DFT results

compound & system & method & remark & result \\
\hline
α-cristobalite SiO2(101) with 4.9 single silanols per nm² & reaction O-InMe2* + MeOH → O-InMe(OMe)* + CH4 (co-reactant's ligand exchange; following O-H* + InMe3 → O-InMe2* + CH4; the grafted In is bonded to one O and one OH of the surface), 1.63 nm² cell & transition-state theory on HSE06-D3(BJ)//r2SCAN+rVV10 with a ωB97M-V cluster correction & r2SCAN+rVV10 missed its lab check on barriers & log10 of the rate constant of crossing the barrier in s⁻¹ (from the adsorbed state, 100 °C) -3.4; log10 of the rate constant of crossing the barrier in s⁻¹ (from the adsorbed state, 200 °C) -0.1; log10 of the rate constant of crossing the barrier in s⁻¹ (from the adsorbed state, 300 °C) 2.1; log10 of the rate constant of crossing the barrier in s⁻¹ (from the adsorbed state, 400 °C) 3.6 \\
H-Ge(100) surface (2×1, 1 H on each dimer atom) & etch step (*Ge)GeF3 → *GeF + GeF2(g) (GeF2 leaving; once the site has reacted with 2 HF), 1.28 nm² cell & transition-state theory on RPBE//r2SCAN+rVV10 & r2SCAN+rVV10 missed its lab check on barriers & log10 of the rate constant of crossing the barrier in s⁻¹ (25 °C) 1.8; log10 of the rate constant of crossing the barrier in s⁻¹ (250 °C) 6.9; log10 of the rate constant of crossing the barrier in s⁻¹ (600 °C) 9.5 \\